## RbLiMgF4 in P4/mmm, at 8 GPa
HSE06@PBE results
calculated band gap: 8.17 eV

## spinel CdCr₂Se₄ in Fd3̄m
GGA-PBE results
CBM effective mass: 0.14 m_e